First-principles data

Compound, Symmetry, Case, lab value, Functional, Remark, Effective mass of electrons [m0]
monoclinic SiGeN2O, "P21, #4", -, -, DFT (PBEsol), -, 0.42
cubic GaIn3P4, "P-43m, #215", (001) plane strained biaxially by -3%, -, PW91, -, 0.08
cubic BaTiO3, Pm-3m, -, BaTiO3 (P4mm): electron mass = 6.5 m_e (n-type), r2SCAN meta-GGA, -, 0.64
triclinic BPO4, "P1, #1", -, -, DFT (PBEsol), -, 0.81
tetragonal ReSc2O5, "P4/n, #85", -, -, r²SCAN+D3(BJ), doubtful: the result may have an error that comes from the set-up or the analysis, 0.36
hexagonal AgCuCs6O2, "P-6m2, #187", (0001) plane strained biaxially by -0.5%, -, r2SCAN meta-GGA, -, 0.65
tetragonal Zn2SnMgO4, "P-42m, #111", uniaxial [001] strain of +1.6%, -, PBE+D3, doubtful, 0.50
Ca2ZrTiO6, P4/mmm, -, -, r2SCAN meta-GGA, doubtful, 0.72
PbSc2ZrO6, R32, at 8 GPa, -, DFT (PBEsol), -, 0.70
tetragonal TaAlBa2O6, "P4/mmm, #123", "biaxially strained by +2% in the (001) plane, cell otherwise fixed", -, r2SCAN meta-GGA, doubtful, 0.46
AuAlZr2O6, Pmm2, -, -, DFT (PBEsol), -, 0.65
4H-Si, -, -, Si (phase not stated): electron mass = 0.19 m_e (smallest effective mass), DFT (PBE), -, 0.31
orthorhombic ZrCe2O6, "Immm, #71", (100) plane strained biaxially by +1.5%, -, DFT (PBE), doubtful, 5.39
orthorhombic AlGaInP3, "Imm2, #44", (001) plane strained biaxially by -1.5%, -, DFT-LDA, -, 0.12
monoclinic VTa3O10, "Pm, #6", external pressure of 10 GPa, -, DFT (PBEsol), doubtful, 2.11
xenotime-type ScPO4, -, uniaxial [110] strain of -0.75%, -, r2SCAN meta-GGA, doubtful, 2.56